HSE gives Cl_Si in Si (charge 0, spin 1/2, about C1 symmetry, nucleus: Si with 3 Si at 2.31 to 2.32 Å, with the most spin) (remark: may be spin-contaminated; the isotropic part lacks core polarization) a ²⁹Si A-tensor principal component of least magnitude of -163 MHz, a ²⁹Si principal hyperfine coupling constant (intermediate in magnitude) of -164 MHz and a ²⁹Si HF tensor principal value Aii (largest in magnitude) of -336 MHz.
HSE predicts that Ni_Si in zincblende Si0.5Ge0.5 (an ordered alloy, charge -1, spin 1/2, about Cs symmetry, nucleus: Si with 4 Ge at 2.39 to 2.41 Å, 3.94 Å from the atom with the most spin, mean of 2 alike) (remark: not the lowest state that a search found; not HSE06's ground state; the isotropic part lacks core polarization) has a ²⁹Si A-tensor principal component of least magnitude of -24.0 MHz, a ²⁹Si principal hyperfine coupling constant (intermediate in magnitude) of -25.3 MHz and a ²⁹Si HF tensor principal value Aii (largest in magnitude) of -33.7 MHz.
HSE gives vanadium incorporated on the Si sublattice complexed with H in an interstitial position in 4H-SiC (4H polytype, charge -1, spin 1/2, on the hexagonal site of Si, about Cs symmetry, nucleus: Si with 4 C at 1.84 to 1.89 Å, 3.13 Å from the atom with the most spin, mean of 2 alike) (remark: a mean over unlike nuclei or directions; the isotropic part lacks core polarization) a ²⁹Si A-tensor principal component of least magnitude of -17.3 MHz, a ²⁹Si principal hyperfine coupling constant (intermediate in magnitude) of -17.9 MHz and a ²⁹Si HF tensor principal value Aii (largest in magnitude) of -21.5 MHz.
HSE gives Ir_Si in α-quartz SiO2 (charge -1, spin 1, about C2 symmetry, nucleus: Si with 4 O at 1.60 to 1.62 Å, 3.03 Å from the atom with the most spin, mean of 2 alike) (remark: the isotropic part lacks core polarization) a ²⁹Si A-tensor principal component of least magnitude of 2.32 MHz, a ²⁹Si principal hyperfine coupling constant (intermediate in magnitude) of 3.57 MHz and a ²⁹Si HF tensor principal value Aii (largest in magnitude) of 4.14 MHz.
HSE gives the Ti_Hf-V_O associate in zircon-type HfSiO4 (charge +1, spin 1/2, about Cs symmetry, nucleus: Si with 4 O at 1.62 to 1.63 Å, 3.46 Å from the atom with the most spin) (remark: the isotropic part lacks core polarization) a ²⁹Si A-tensor principal component of least magnitude of -4.84 MHz, a ²⁹Si principal hyperfine coupling constant (intermediate in magnitude) of -4.93 MHz and a ²⁹Si HF tensor principal value Aii (largest in magnitude) of -6.92 MHz.
HSE predicts that the Mg_Si-O_i associate in β-Si3N4 (charge -1, spin 1/2, about Cs symmetry, nucleus: Si with 4 N at 1.72 to 1.75 Å, 2.76 Å from the atom with the most spin) (remark: the isotropic part lacks core polarization) has a ²⁹Si A-tensor principal component of least magnitude of 0.59 MHz, a ²⁹Si principal hyperfine coupling constant (intermediate in magnitude) of 2.15 MHz and a ²⁹Si HF tensor principal value Aii (largest in magnitude) of 2.42 MHz.
HSE gives the Si_Hf-H_i associate in ordered Hf0.5Zr0.5O2 (Pc) (polar orthorhombic phase, Hf and Zr in alternate (001) planes, charge 0, spin 1/2, about C1 symmetry, nucleus: Si with 3 O at 1.64 to 1.66 Å, part of the defect and with the most spin) (remark: this charge is never the stable one; the isotropic part lacks core polarization) a ²⁹Si A-tensor principal component of least magnitude of -1030 MHz, a ²⁹Si principal hyperfine coupling constant (intermediate in magnitude) of -1031 MHz and a ²⁹Si HF tensor principal value Aii (largest in magnitude) of -1200 MHz.